Calculated properties

bixbyite In2O3 (Ia-3), Zn on In's site next to interstitial F, charge -1, spin 1/2, on the In site with 6 O at a mean 2.18 Å, about C1 symmetry, nucleus: In with 1 F at 2.15 Å and 6 O at 2.15 to 2.28 Å, 2.2 Å from the atom with the most spin
functional: r2SCAN on HSE06 geometries
C_Q(¹¹⁵In): -95.3 MHz
Voronoi spin population of the atom: -0.004 electrons